La5GeBi2 [Pbam] / r²SCAN+rVV10 / Fermi-level DOS projected onto La 5d orbitals (per eV per La atom) 1.22 / Fermi-level DOS projected onto La 4f orbitals (per eV per La atom) 0.085 / Fermi-level DOS projected onto Ge 4s orbitals (per eV per Ge atom) 0.029 / Fermi-level DOS projected onto Ge 4p orbitals (per eV per Ge atom) 0.15 / Fermi-level DOS projected onto Bi 6s orbitals (per eV per Bi atom) 0.006 / Fermi-level DOS projected onto Bi 6p orbitals (per eV per Bi atom) 0.069
Sr3AgZn3 [C2/m] / r²SCAN / Fermi-level DOS projected onto Sr 4d orbitals (per eV per Sr atom) 0.90 / Fermi-level DOS projected onto Ag 4d orbitals (per eV per Ag atom) 0.032 / Fermi-level DOS projected onto Zn 3d orbitals (per eV per Zn atom) 0.005
B2 ErMg / r²SCAN / Fermi-level DOS projected onto Er 5d orbitals (per eV per Er atom) 1.79
YMg2Pt3 [P4/mmm] / r²SCAN / Fermi-level DOS projected onto Y 4d orbitals (per eV per Y atom) 0.36 / Fermi-level DOS projected onto Pt 5d orbitals (per eV per Pt atom) 0.14